Pb₆TeSe₂S₃ (No. 12) by PBEsol → mixing energy relative to Pb₂TeS and Pb₂SeS in the R-3m structure 6.934 meV per atom